First-principles data

| Crystal | Space group | System | Method | Density of states N(E) averaged over approximately E<sub>F</sub> ± 0.4 eV [states/eV per atom] | Strain-induced change in total energy [meV per atom] | Uniaxial stress (tension positive) [GPa] |
|---|---|---|---|---|---|---|
| ordered Ta<sub>5</sub>Ge<sub>1.5</sub>Si<sub>1.5</sub> | No. 42 | ε_[100] = +1%, uniaxial | r2SCAN | 0.350 | 1.451 | 2.962 |